DFT results

r²SCAN gives monoclinic YSc5N6 in C2/m a lattice thermal conductivity in its best direction at 300 K by the Boltzmann equation in r2SCAN of 14.84 W/(m K) and a share of the lattice thermal conductivity in r2SCAN at 300 K that is left in grains of 50 nm of 49 %.

r²SCAN gives wurtzite GeC in P63mc a formation energy of 0.37 eV/atom.

HSE gives orthorhombic In2HfO5 in Pnma a formation energy of -2.27 eV/atom.

r²SCAN+rVV10 gives cubic SmBi3 in Pm-3m a density of 10.75 g/cm³, an energy above competing phases of 127 meV/atom and a states at Fermi level of 0.54 per eV per atom.

r²SCAN predicts that the (101) surface of Li2CdSiTe4 in I-4 (remark: may be polar) has a surface energy of 0.33 J/m2.

r²SCAN+rVV10 gives a (100) slab of cubic CsSbCl3 in Pm-3m a work function of 4.29 eV.

G0W0@r²SCAN (with r²SCAN's spin-orbit coupling added) predicts that chalcopyrite ZnGeSb2 has a calculated least direct gap by G0W0 with spin-orbit coupling of 0.28 eV and a calculated excess of the least direct gap over the band gap by G0W0 with spin-orbit coupling of 0.00 eV.

r²SCAN+rVV10 gives monoclinic MgAl3SiN5 in P21 a calculated least direct gap of 4.98 eV.